r²SCAN predicts that the recoil ejection of Hf from the surface of fluorinated m-HfO2 (001) bearing 7.6 bridge-bonded F per nm² (kick 50° from the outward normal at a random open azimuth to the Hf atom, which has 4 Hf-O and 2 Hf-F bonds to the surface and lies 1.13 Å below the highest atom, 1.06 nm² cell at 0 K) (remark: not checked against measurements) has an energy to remove a neutral Hf atom to infinity without relaxation of 25.41 eV. r²SCAN+rVV10 on r²SCAN geometries gives the recoil ejection of SiH2 from the surface of pristine Si(100) in the p(2×2) buckled-dimer reconstruction after an uptake of 5.1 HBr nm⁻² (recoil group: whole SiH2, direction: outward normal, Si-Si bonds to surface: 2, depth of group's Si below highest atom: 2.05 Å, cell: 1.18 nm², temperature: 0 K) (remark: the same calculation in r2SCAN missed its lab check on differences between elements' cohesive energies) an energy cost of removing a neutral SiH2 group with both fragment and surface held rigid of 5.39 eV. r²SCAN gives the recoil ejection of AlBr from the surface of clean Al(110) surface after addition of 1.1 Br/nm² (recoil group: whole AlBr, direction: outward normal, Al-Al bonds to surface: 7, depth of group's Al below highest atom: 2.32 Å, cell: 0.90 nm², temperature: 0 K) (remark: this method missed its lab check on differences between elements' cohesive energies) an energy cost of removing a neutral AlBr group with both fragment and surface held rigid of 2.45 eV.